First-principles data

compound  symmetry  method  remark  direction-averaged hole mass mh (harmonic mean) [m0]
RuFrF6  R-3m, rhombohedral  r2SCAN+rVV10  doubtful  7.857
half-Heusler IrTaGe  -  DFT-r2SCAN  -  0.641